C16H10Fe4O12S4 in No. 2 was studied in r²SCAN+rVV10, where its m*_DOS (electrons) equals 12 m_0, its effective density of states in the conduction band at 300 K equals 9.9e+20 cm^-3, its energy separation to the next conduction band equals 0.22 eV, its hole density-of-states effective mass equals 15 m_0, its hole effective density of states (Nv) at 300 K equals 1.5e+21 cm^-3 and its energy separation between the two highest valence bands equals 0.19 eV.